First-principles data

With DFT-PBE, we obtain for the (100) surface of CoNi2Si6 (space group I4/mmm) (7.6 Å film) a workfunction of 4.86 eV.